Q: What does HSE06 give for tetragonal Ti3Au intermetallic (P4/mmm) (lattice parameters set to Ti3Cu values)?
A: The theoretical energy gap is 0.0 eV.
In the lab, unstrained Ti3Au (A15, Pm-3n) shows a band gap of 0 eV (a metal, no gap).